Comparing methods with experiment: density

### KHg (P-1)
| source | value | notes |
|---|---|---|
| lab | 5.47 g/cm³ | KHg type, triclinic |
| lab | 5.41 g/cm³ | KHg type, triclinic, X-ray density, calculated from measured cell |
| DFT (PBEsol) | 5.554 g/cm³ | calculated |
| DFT (r2SCAN) | 5.32 g/cm³ | calculated |

### CeNi5Sn (P63/mmc)
| source | value | notes |
|---|---|---|
| lab | 8.78 g/cm³ | directly measured density |
| DFT (r2SCAN) | 9.23 g/cm³ | calculated |

### Na2Pd3O4 (Immm)
| source | value | notes |
|---|---|---|
| lab | 6.49 g/cm³ | orthorhombic, X-ray density, X-ray diffraction |
| lab | 6.5 g/cm³ | orthorhombic, X-ray density, X-ray diffraction |
| hybrid DFT (HSE06) | 6.489 g/cm³ | calculated |
| DFT (r2SCAN) | 6.49 g/cm³ | calculated |
| r2SCAN+rVV10 | 6.59 g/cm³ | calculated |

### FeAs2 (Pnnm)
| source | value | notes |
|---|---|---|
| lab | 7.38 g/cm³ | - |
| lab | 7.4 g/cm³ | loellingite |
| DFT (LDA) | 7.881 g/cm³ | calculated |
| DFT (PBEsol) | 7.743 g/cm³ | calculated |
| r2SCAN+rVV10 | 7.57 g/cm³ | calculated |
| DFT (PBE) | 7.442 g/cm³ | calculated |
| r2SCANh | 7.68 g/cm³ | calculated |
| DFT (r2SCAN) | 7.59 g/cm³ | calculated |

### L-Mg2NF
| source | value | notes |
|---|---|---|
| lab | 3.07 g/cm³ | tetragonal, X-ray density, powder X-ray diffraction |
| hybrid DFT (HSE06) | 3.1 g/cm³ | calculated |
| optB86b-vdW | 3.06 g/cm³ | calculated |
| DFT (PBE) | 2.99 g/cm³ | calculated |
| r2SCAN+D3 | 3.15 g/cm³ | calculated |
| DFT (r2SCAN) | 3.1 g/cm³ | calculated |
| r2SCAN+rVV10 | 3.12 g/cm³ | calculated |
| DFT (PBEsol) | 3.095 g/cm³ | calculated |

### hexagonal WSi2 (P6422)
| source | value | notes |
|---|---|---|
| lab | 10.12 g/cm³ | CrSi2 type (C40), X-ray density |
| DFT (PBE) | 9.757 g/cm³ | calculated |
| DFT (PBEsol) | 9.945 g/cm³ | calculated |
| DFT (r2SCAN) | 9.948 g/cm³ | calculated |

### monoclinic FeAsO4
| source | value | notes |
|---|---|---|
| lab | 4.32 g/cm³ | monoclinic, single crystal, specific gravity |
| DFT (r2SCAN) | 4.3 g/cm³ | calculated |
| r2SCAN+rVV10 | 4.37 g/cm³ | calculated |
| hybrid DFT (HSE06) | 4.26 g/cm³ | calculated |
| r2SCAN+U | 4.3 g/cm³ | calculated |

### Cd2(SO4)(OH)2 (C2/c)
| source | value | notes |
|---|---|---|
| lab | 4.56 g/cm³ | β |
| hybrid DFT (HSE06) | 4.46 g/cm³ | calculated |
| DFT (r2SCAN) | 4.52 g/cm³ | calculated |